Computed values

We ran r2SCAN on the 193Ir Mössbauer effect in VCrCoIr (space group #47) and found that its isomer shift (IS) at the Ir site relative to Ir metal is 1.89 mm/s.
When the 193Ir Mössbauer spectrum of HfTiMnIr (space group F-43m) is calculated with r2SCAN, the isomer shift (IS) at the Ir site relative to Ir metal is 1.89 mm/s and the Mössbauer quadrupole splitting of iridium is 0.00 mm/s.
We ran r2SCAN on the 193Ir Mössbauer spectrum of NbV5Ir2 (space group P-4m2) and found that its isomer shift (IS) at the Ir site relative to Ir metal is 2.24 mm/s.
We ran r2SCAN on the 193Ir Mössbauer effect in Ti3Rh2IrGa3 (space group #189) and found that its isomer shift (IS) at the Ir site relative to Ir metal is 1.36 mm/s.